{"formula": "β-Ga2O3 (C2/m) with substitutional Ce_Ga at a concentration of 3.2×10²¹ cm⁻³ (8.33% of Ga sites)", "case": "periodic array of neutral dopants, site beside 6 O, at the undoped r2SCAN lattice, site symmetry m", "xc": "r2SCAN", "remark": "not checked against measurements", "mean nearest-neighbor distance of Ce [Å]": 2.294, "shortest nearest-neighbor distance of Ce [Å]": 2.207, "longest nearest-neighbor distance of Ce [Å]": 2.386, "displacement of Ce from the lattice site [Å]": 0.36, "magnetic moment per dopant [μB]": 0.84, "mean nearest-neighbor distance of the replaced atom in the undoped host [Å]": 1.998}